Calculated properties

monoclinic ZrSc2CaO6 [P2_1/c] / DFT-PBE / calculated E_g: 3.28 eV
orthorhombic ordered Sn0.5Ge0.5S [Pmc2_1] / DFT-PBEsol / calculated E_g: 0.85 eV
orthorhombic Sn3MgO4 [Pmm2], ultrathin sheet, 2 ML / HSE06@PBE / calculated E_g: 1.68 eV
tetragonal FeLiP [P4/nmm], (100) surface, 7.4 Å thick film / DFT-PBEsol (remark: doubtful) / calculated E_g: 0.00 eV
ordered ZrSe1.5S0.5, ultrathin sheet / HSE06@PBE / calculated E_g: 1.45 eV
Ga3PAsSb [Cm], (010) surface, 8.2 Å film / PBE0@PBE / calculated E_g: 2.32 eV
monoclinic Bi5SbSeTe8 [Cm] / r²SCAN+rVV10 / calculated E_g: 0.24 eV
tetragonal Pb2Cs2Br5Cl [I4/mmm] / HSE06@PBE / calculated E_g: 2.05 eV